First-principles data

Crystal & Case & Method & Remark & Shortest interfacial Cl-H bond, adsorbate Cl to substrate H [Å] & Largest Δr(Cl–F) upon adsorption [Å] \\
\hline
ClF3 adsorbed on Si(110), with one H on each top Si atom & coverage 0.80 per nm², intact & r2SCAN+rVV10 & at best metastable, as a reacted form is lower in r2SCAN+rVV10 & 2.01 & 0.049 \\